Computed values

InGa2TeSe2 in P1 | HSE06+D3(BJ) | computed max. energy gap near EF: 1.177 eV | computed HOMO-LUMO energy gap ΔEHL: 1.177 eV